First-principles data

Q: What does DFT-LDA give for the point defect Va(La)^× in LaNb2Al4 (#139) (28-atom cell, from the pure elements) (remark: doubtful: it includes the strain energy of another functional's geometry)?
A: The ΔE_f is 3.1 eV.

Task: estimate the r2SCAN+SOC result for the point defect H(i)^× in Ta2NbMoB4 (#38) (24-atom cell, from the pure elements).
Answer: ΔE_f 0.9 eV

Q: What does GGA-PBEsol give for the point defect H(i)^× in BeCd4SSe4 (#160) (40-atom cell, from the pure elements)?
A: The ΔE_f is 1.8 eV.

Q: What does DFT-LDA give for a neutral Pt vacancy (site 5 of 5) in ScPt12Sn3 (P4/mmm) (32-atom cell, from the pure elements) (remark: doubtful: it includes the strain energy of another functional's geometry)?
A: The ΔE_f is 0.9 eV.

Task: estimate the GGA-PBEsol result for the point defect O(i)^× in Sn2Ge3 (#8) (30-atom cell, Sn-rich).
Answer: ΔE_f -1.8 eV

Q: What does TPSS give for the point defect Va(In)^× in TaFe4In (#216) (24-atom cell, from the pure elements) (remark: doubtful: it includes the strain energy of another functional's geometry)?
A: The ΔE_f is 3.4 eV.

Task: estimate the r²SCAN result for the point defect Va(Te)^× (site 5 of 6) in Cd3Zn5Te8 (#25) (32-atom cell, from the pure elements).
Answer: ΔE_f 2.8 eV

Task: estimate the r²SCAN result for the point defect Va(Cs)^× (next to 4 Cs, 3 Cu, 4 Rb and 3 Sb) in Cs3Rb2CuSb2 (#166) (32-atom cell, from the pure elements).
Answer: ΔE_f 1.1 eV

Q: What does SevenNet-0+D3(BJ) (machine-learned potential) give for the point defect Va(F)^× (next to 1 Al) in Na2MgAlF7 weberite (44-atom cell, from the pure elements)?
A: The ΔE_f is 4.8 eV.

Task: estimate the optB88-vdW result for the point defect Ti(Ag)^× in Ti3Ag2 (#139) (25-atom cell, Ag-rich) (remark: doubtful: it includes the strain energy of another functional's geometry).
Answer: ΔE_f 0.7 eV

Task: estimate the r²SCAN result for the point defect Au(Cu)^× in RhAuCuZn (#216) (32-atom cell, from the pure elements).
Answer: ΔE_f 0.7 eV

Task: estimate the SevenNet-0 (machine-learned potential) result for the point defect Va(Si)^× (next to 4 Hf, 4 Si and 1 Ti) in HfTiNbSi6 (#8) (36-atom cell, from the pure elements).
Answer: ΔE_f 1.2 eV

Q: What does SevenNet-0 (machine-learned potential) give for the point defect Ag(i)^× in AgCu2BiF8 (#97) (24-atom cell, from the pure elements)?
A: The ΔE_f is 0.9 eV.

Task: estimate the MS-PBEl result for a neutral N interstitial in Cr8Rh (I4/mmm) (27-atom cell, Rh-rich) (remark: doubtful: it includes the strain energy of another functional's geometry).
Answer: ΔE_f 0.5 eV

Q: What does HSE give for the point defect Va(C)^× (next to 6 Ti) in Ti3VC2P2 (#156) (32-atom cell, from the pure elements) (remark: doubtful: it includes the strain energy of another functional's geometry)?
A: The ΔE_f is 2.7 eV.

Task: estimate the GGA-PBEsol result for the point defect C(i)^× in RuRhPt6 (#123) (32-atom cell, from the pure elements) (remark: doubtful).
Answer: ΔE_f 1.6 eV

Q: What does GGA-PBEsol give for the point defect C(i)^× in Sc2TeSe (#187) (48-atom cell, from the pure elements)?
A: The ΔE_f is 2.2 eV.

Task: estimate the PET-OMat-S (machine-learned potential) result for a neutral Fe-on-Ir antisite (site 3 of 7) in Fe3Ir13 (Amm2) (32-atom cell, Ir-rich).
Answer: ΔE_f 0.1 eV

Q: What does SevenNet-0 (machine-learned potential) give for the point defect O(i)^× in Pt5S5Se4Te (#156) (45-atom cell, from the pure elements) (remark: doubtful: it includes the strain energy of another functional's geometry)?
A: The ΔE_f is -0.9 eV.

Q: What does optB88-vdW give for the point defect Co(Ni)^× (next to 8 Al, 2 Co and 4 Rh) in Rh3CoNi3Al7 (#1) (28-atom cell, from the pure elements) (remark: doubtful: it includes the strain energy of another functional's geometry)?
A: The ΔE_f is -0.1 eV.

Task: estimate the r2SCAN+rVV10+SOC result for the point defect H(i)^× in CaPb4S5 (#87) (40-atom cell, from the pure elements) (remark: doubtful: it includes the strain energy of another functional's geometry).
Answer: ΔE_f 1.0 eV

Q: What does HSE give for the point defect Va(Sn)^× (next to 5 Ni and 1 Sn) in Ni7Sn8 (#10) (30-atom cell, Ni-rich) (remark: doubtful: it includes the strain energy of another functional's geometry)?
A: The ΔE_f is 1.6 eV.

Q: What does r²SCAN give for a neutral F interstitial in TiMo3Te8 (Pmm2) (24-atom cell, from the pure elements) (remark: doubtful: it includes the strain energy of another functional's geometry)?
A: The ΔE_f is -2.1 eV.

Task: estimate the MACE-MPA-0 (machine-learned potential) result for the point defect Zr(V)^× in Zr3V2C5 (#12) (30-atom cell, from the pure elements).
Answer: ΔE_f -0.9 eV

Q: What does GAM give for the point defect Va(Hf)^× in ScHfPt4In2 (#187) (32-atom cell, from the pure elements) (remark: doubtful: it includes the strain energy of another functional's geometry)?
A: The ΔE_f is 2.5 eV.

Q: What does r2SCAN+D3(BJ)-ATM give for a neutral Sc-on-Cu antisite in ScCu4P2 (P42/mnm) (28-atom cell, from the pure elements) (remark: doubtful: it includes the strain energy of another functional's geometry)?
A: The ΔE_f is -0.3 eV.

Task: estimate the HSE result for a neutral V vacancy in TaNb2VN4 (P3m1) (32-atom cell, from the pure elements) (remark: doubtful: it includes the strain energy of another functional's geometry).
Answer: ΔE_f 4.1 eV

Q: What does r2SCAN-L give for a neutral Ir vacancy (site 2 of 2) in Ti6Ir7Al16 (Fm-3m) (29-atom cell, from the pure elements)?
A: The ΔE_f is 3.5 eV.

Task: estimate the GGA-PBEsol result for the point defect Va(Cr)^× (4-fold site) in KCr3O8 (#2) (36-atom cell, from the pure elements) (remark: doubtful: it relaxed to a cell whose proportions differ from the given one's by over 8%).
Answer: ΔE_f 7.5 eV

Task: estimate the BEEF-vdW result for the point defect Va(Bi)^× (site 1 of 4) in Ca4Ni3Bi8 (#115) (30-atom cell, from the pure elements) (remark: doubtful: it includes the strain energy of another functional's geometry).
Answer: ΔE_f 0.5 eV

Task: estimate the HSE result for the point defect Sn(Au)^× (site 2 of 3) in Au5Cu3Sn8 (#164) (48-atom cell, from the pure elements) (remark: doubtful: it includes the strain energy of another functional's geometry).
Answer: ΔE_f 1.3 eV

Task: estimate the r2SCAN-L result for the point defect Va(Ca)^× (14-fold site) in Ca3Au4Sn (#166) (32-atom cell, from the pure elements) (remark: doubtful: it includes the strain energy of another functional's geometry).
Answer: ΔE_f 2.0 eV